Calculated properties

CuTi2SbO6 (P-1) by r2SCAN+rVV10 -> net spin moment 0.00 μB per atom
Y2LaP3 (C2/m) by r2SCAN+rVV10 -> net spin moment 0.00 μB per atom
Ru3B4 (R-3m) by r²SCAN -> net spin moment 0.00 μB per atom
SrZnO (Pbcm) by r²SCAN -> net spin moment 0.00 μB per atom
V3Ti2P5 (P-6m2) by r2SCAN+rVV10 -> net spin moment 0.00 μB per atom
Co2Bi2O5 (Pc) by r2SCAN+U+rVV10 -> net spin moment 0.00 μB per atom
Pd3RuP5 (Cc) by r2SCAN+rVV10 -> net spin moment 0.00 μB per atom
KInSn4S10 (C2/m) by r2SCAN+rVV10 -> net spin moment 0.00 μB per atom
CrNa4F6 (P4/mmm) by r2SCANh -> net spin moment 0.00 μB per atom
IrCo2Mn (P4/nmm) by r²SCAN -> net spin moment 0.00 μB per atom
Zn5Ta3Ba (P-3m1) by r²SCAN (remark: the magnetic order is undecided) -> net spin moment 0.04 μB per atom
InCs5Te4 (I222) by r2SCAN+rVV10 -> net spin moment 0.00 μB per atom
CoBiYS5 (P-1) by r2SCAN+rVV10 (remark: the magnetic order is undecided) -> net spin moment 0.12 μB per atom
AuV (P4/mmm) by r²SCAN -> net spin moment 0.00 μB per atom
SnOS (Pnma) by r2SCAN+rVV10 -> net spin moment 0.00 μB per atom
high-temperature Ti3Na2Cl8 by r2SCANh -> net spin moment 0.15 μB per atom
ordered CsGe0.5Si0.5 (P23) by r²SCAN -> net spin moment 0.00 μB per atom
HfO5C2 (R-3m) by r2SCAN+rVV10 -> net spin moment 0.00 μB per atom
RuW2Si3 (P21) by r²SCAN -> net spin moment 0.00 μB per atom
AgInF4 (R-3m) by r²SCAN -> net spin moment 0.00 μB per atom
Ag2FeGaTe4 (P-4m2) by r2SCAN+rVV10 -> net spin moment 0.00 μB per atom
Zn3BaO4 (C2221) by r²SCAN -> net spin moment 0.00 μB per atom
MnMo3 (P4/nmm) by r²SCAN -> net spin moment 0.00 μB per atom
Co3Ni4Pt (P4/mmm) by r²SCAN -> net spin moment 1.18 μB per atom